Simulation summary

Within r²SCAN+U, Ga2VO4(PO4) (C2) is found to have a density of 3.17 g/cm³. KTlI2 (I4/mmm) was studied in r2SCAN meta-GGA, where its density equals 4.17 g/cm³, its energy above competing phases equals 31 meV/atom and its cohesive energy equals 2.56 eV/atom. Within r²SCAN+rVV10, BaH3BO4 (R3) is found to have a density of 3.87 g/cm³, an energy above competing phases of 52 meV/atom and a cohesive energy of 5.02 eV/atom. FeCo3NiAl3 (R-3m) was studied in r2SCAN meta-GGA, where its density equals 6.72 g/cm³, its energy above competing phases equals 23 meV/atom, its cohesive energy equals 4.76 eV/atom and its states at Fermi level equals 0.19 per eV per atom. Within GGA-PBE, SrRu2Si2 (I4/mmm) is found to have a density of 6.22 g/cm³, an energy above competing phases of -155 meV/atom, a cohesive energy of 5.51 eV/atom and a states at Fermi level of 0.39 per eV per atom. Within r²SCAN+rVV10, NbVO3(OH) (Cc) is found to have a density of 4.97 g/cm³, an energy above competing phases of 53 meV/atom and a cohesive energy of 6.04 eV/atom. ReNiB (Pnma) was studied in r2SCAN meta-GGA, where its density equals 14.23 g/cm³, its energy above competing phases equals 36 meV/atom, its cohesive energy equals 6.38 eV/atom and its states at Fermi level equals 0.46 per eV per atom. Hf2Zr3O10 (Imm2) was studied in r2SCAN meta-GGA, where its density equals 7.92 g/cm³, its energy above competing phases equals 60 meV/atom and its cohesive energy equals 7.59 eV/atom. Within GGA-PBE, gamma-VH2 (Fm-3m) is found to have a density of 4.72 g/cm³, a cohesive energy of 3.52 eV/atom and a states at Fermi level of 0.46 per eV per atom. In experiments on it, the density is 4.51 g/cm³ and the cohesive energy is 3.42 eV per atom. CaNb2O4 (Pmc21) was studied in r2SCAN meta-GGA, where its density equals 5.46 g/cm³, its energy above competing phases equals 26 meV/atom and its cohesive energy equals 6.66 eV/atom. Zr2Re3Fe (R-3m) was studied in r2SCAN meta-GGA, where its density equals 13.10 g/cm³, its energy above competing phases equals -8 meV/atom, its cohesive energy equals 6.81 eV/atom and its states at Fermi level equals 0.56 per eV per atom. Within r2SCAN meta-GGA, La7Ni3 (P63mc) is found to have a density of 6.71 g/cm³, an energy above competing phases of -7 meV/atom, a cohesive energy of 4.35 eV/atom and a states at Fermi level of 0.95 per eV per atom. Cs2SnGeBr6 (Fm-3m) was studied in r²SCAN+rVV10, where its density equals 4.36 g/cm³, its energy above competing phases equals 20 meV/atom and its cohesive energy equals 3.09 eV/atom. Within r2SCAN meta-GGA, Li2MnTl (Fm-3m) is found to have a density of 6.69 g/cm³, a cohesive energy of 2.20 eV/atom and a states at Fermi level of 0.215 per eV per atom. CoZr2S4 (Cm) was studied in r2SCAN meta-GGA, where its density equals 4.51 g/cm³, its energy above competing phases equals 43 meV/atom and its cohesive energy equals 5.48 eV/atom. 1T-LiTiSe2 was studied in r²SCAN+rVV10, where its density equals 4.77 g/cm³, its energy above competing phases equals -18 meV/atom and its cohesive energy equals 4.41 eV/atom. Cs3MgF5 (P63/mcm) (no spin) was studied in r2SCAN meta-GGA, where its density equals 4.59 g/cm³ and its cohesive energy equals 3.96 eV/atom. Within r²SCAN+rVV10, HgAl2Te4 (Cmce) is found to have a density of 5.40 g/cm³ and a cohesive energy of 3.02 eV/atom. Experiment gives HgAl2Te4 (defect chalcopyrite, I-4) a density of 5.81 g/cm³ (structure assignment uncertain). Na2Pd3Pb4 (R-3m) was studied in r2SCAN meta-GGA, where its density equals 9.17 g/cm³ and its states at Fermi level equals 0.444 per eV per atom. Ni2SnGe (Pmn21) was studied in r2SCAN meta-GGA, where its density equals 8.59 g/cm³, its energy above competing phases equals 42 meV/atom, its cohesive energy equals 4.31 eV/atom and its states at Fermi level equals 0.28 per eV per atom. Within GGA-PBE, Fe3Ge (Pm-3n) is found to have a density of 8.11 g/cm³, an energy above competing phases of 16 meV/atom, a cohesive energy of 4.70 eV/atom and a states at Fermi level of 0.62 per eV per atom. NaLaMg4P4 (P2/c) was studied in r2SCAN meta-GGA, where its density equals 2.86 g/cm³, its energy above competing phases equals -26 meV/atom and its cohesive energy equals 3.57 eV/atom. MnRuGa2 (Fm-3m) was studied in r2SCAN meta-GGA, where its density equals 8.90 g/cm³, its cohesive energy equals 4.08 eV/atom and its states at Fermi level equals 0.46 per eV per atom. Na2(ClO4)2·H2O (C2/c) was studied in r²SCAN+rVV10, where its density equals 2.44 g/cm³, its energy above competing phases equals 59 meV/atom and its cohesive energy equals 3.11 eV/atom.